Cu₂MgSiS₄ (Pmn2₁, No. 31)
functional: r²SCAN
rms displacement along one axis at 298 K (Cu): 0.121 Å
rms displacement along one axis at 298 K (Mg): 0.112 Å
rms displacement along one axis at 298 K (Si): 0.085 Å
rms displacement along one axis at 298 K (S): 0.094 Å

lithium europium titanium oxide LiEuTiO₄ (Pbcm, No. 57)
functional: r²SCAN
remark: has imaginary modes
most imaginary phonon frequency: -101 cm-1

AuGeSiP₃ (Cm, No. 8), at 300 K
functional: r²SCAN
remark: metallic, and in good metals electrons carry most of the heat; the lattice part leaves out scattering by electrons, so may be too high
lattice thermal conductivity within one 100 nm grain (a): 1.8 W/(m K)
lattice thermal conductivity within one 100 nm grain (b): 6.7 W/(m K)
lattice thermal conductivity within one 100 nm grain (c): 1.7 W/(m K)

chalcopyrite-type CuPN₂, hole transport
functional: PBEsol on HSE06 bands+SOC
remark: The mobility isn't shown to be converged with the carriers' mesh of wavevectors
drift mobility at 300 K (a): 14 cm²/(V s)
drift mobility at 300 K (c): 10 cm²/(V s)